DFT results

Crystal, Space group, Functional, Onset of strong absorption (10 per μm) [eV], Reflectance at 589 nm [%], Refractive index at 589 nm, Extinction coefficient at 589 nm, Refractive index at 193 nm, Extinction coefficient at 193 nm
GeHfO3, No. 221, r2SCAN meta-GGA, 2.820, 26.71, 3.139, 0.021, 1.345, 1.662
AlWO4, No. 12, MGGAC, 3.568, 18.65, 2.519, 0.046, 1.575, 0.791